Ta4W (space group I4/m), (100) surface, 10.9 Å film by GAM → surface energy γ 3.69 J/m²
MoCu$_{4}$Ni$_{3}$ (space group Pmm2) by r2SCAN+rVV10 → density of states within about 0.4 eV of the Fermi energy 0.835 states/eV per atom
RbAmCO5 (space group P63/mmc) by PBEsol+U → maximum local spin moment 3.429 Bohr magnetons
ZrTa$_{2}$ (space group P6$_{3}$/mmc), (10-10) slab, film thickness 9.6 Å by r2SCAN+D3(BJ) → work function 3.82 eV
RhAg$_{8}$ (space group I4/mmm) by PET-OMAD-S (machine-learned potential) (remark: without LO-TO splitting) → top zone-centre optical mode 170 cm-1
Hf$_{3}$BSe$_{3}$ (space group P2$_{1}$/m) by HSE06 → density of states within about 0.4 eV of the Fermi energy 0.189 states/eV per atom
NiAl$_{3}$ (space group Pmmm), zinc atom occupying an aluminum lattice site (next to 10 Al and 2 Ni), 1/24 substitution by r2SCAN → density of states within about 0.4 eV of the Fermi energy 0.356 states/eV per atom
Ga3AlB4N8 (space group Cm), neutral Ga vacancy (site 1 of 2), 32-atom cell by r2SCAN → cell spin magnetic moment 3 Bohr magnetons, maximum local spin moment 0.539 Bohr magnetons
InGaP$_{2}$ (space group Cm) by HSE06 → calculated bandgap 1.83 eV; vs lab value: InGaP2 (phase not stated): band gap 1.8 eV
Sr6ZrO8 (space group Fm-3m), S substituting for O (6-fold site), 12.5% S by LDA → calculated widest gap in the density of states around E$_{F}$ 3.292 eV, calculated electronic gap between occupied and empty levels 3.292 eV
TiCoPtGa (space group I-4m2), (100) surface, 9.6 Å film by LDA (remark: doubtful: it includes the strain energy of another functional's geometry) → surface energy γ 2.54 J/m²
alpha-NaHg, (001) slab, film thickness 7.7 Å by PBEsol → density of states within about 0.2 eV of the Fermi energy 0.349 states/eV per atom
InAl5 (space group P4/mmm) by HSE03 → density of states within about 0.2 eV of the Fermi energy 0.379 states/eV per atom
NaScGe2O6 pyroxene(001) surface, 5.3 Å thin film by LDA (remark: doubtful: it includes the strain energy of another functional's geometry) → surface energy γ 1.36 J/m²
Hf3VC2As2 (space group P3m1), neutral H interstitial, 32-atom cell by r2SCAN → density of states within about 0.4 eV of the Fermi energy 0.378 states/eV per atom
AlVO$_{4}$ (space group Cmcm), (110) slab, film thickness 9.1 Å by PBEsol → IP 7.77 eV